Within HSE06, Fr2KYbCl6 in Fm-3m is found to have a calculated band gap of 3.87 eV.